DFT results

hybrid DFT (HSE06) predicts that a H-site vacancy in C10H14Cu2I2N4Se2 (P2_1/c) (4e Wyckoff site, (x, y, z) = (0.42, 0.17, 0.08)) (remark: further charges may be stable) has a (-/0) acceptor level above the valence band of 2.07 eV and a (-/0) acceptor level below the conduction band of 1.48 eV.
r2SCAN+rVV10 with HSE06 band edges predicts that N substituting for Te in Sc3GaTe6 (Cmc2_1) (Wyckoff site 8b, x = 0.16, y = 0.04, z = 0.3) has a (-/+) transition level above the valence band of 0.29 eV and a (-/+) transition level below the conduction band of 0.76 eV.
r2SCAN with HSE06 band edges gives a Bi-site vacancy in BVO (Pbcn) (in the growth environment that most promotes this defect) (remark: further charges may be stable) a ΔEf(q = +3) with the Fermi energy at the VBM of 2.32 eV, a ΔEf(q = +2) with the Fermi energy at the VBM of 2.83 eV, a ΔEf(q = +1) with the Fermi energy at the VBM of 3.67 eV, a ΔEf(q = 0) with the Fermi energy at the VBM of 4.93 eV, a ΔEf(q = -1) with the Fermi energy at the VBM of 6.14 eV and a ΔEf(q = -3) with the Fermi energy at the VBM of 7.65 eV.
DFT (r2SCAN) gives ZrBi(0 2 1) (Cmcm) (outermost layer Bi, subsurface Zr and Zr) a shift of the outer Bi atoms toward the vacuum, relative to the slab midplane of 0.04 angstrom.